Computed values

- CuBSe2 (space group C2/m): r²SCAN ε_1 at 633 nm -0.57, dielectric loss factor ε″ at 633 nm wavelength 5.2
- cubic La3CSb (space group Pm-3m, no. 221): r²SCAN+rVV10 ε_1 at 633 nm 2.7, dielectric loss factor ε″ at 633 nm wavelength 4.8
- tetragonal Sr2PdAu4Ge3 (space group P-4m2, no. 115): r²SCAN ε_1 at 633 nm -0.81, dielectric loss factor ε″ at 633 nm wavelength 16
- Lu7Pd2Te2 (space group Imm2): r²SCAN ε_1 at 633 nm -1.0, dielectric loss factor ε″ at 633 nm wavelength 14
- orthorhombic SrCa2Rh (space group Cmcm, no. 63): r²SCAN ε_1 at 633 nm -4.7, dielectric loss factor ε″ at 633 nm wavelength 13
- monoclinic Y3Au3Al8 (space group C2/m, no. 12): r²SCAN ε_1 at 633 nm 0.27, dielectric loss factor ε″ at 633 nm wavelength 24
- trigonal Pt3Cu2Zn (space group P-3m1, no. 164): r²SCAN ε_1 at 633 nm -5.8, dielectric loss factor ε″ at 633 nm wavelength 25
- Tl2Ag2Se3S (space group C2): r²SCAN+rVV10 ε_1 at 633 nm 5.1, dielectric loss factor ε″ at 633 nm wavelength 8.0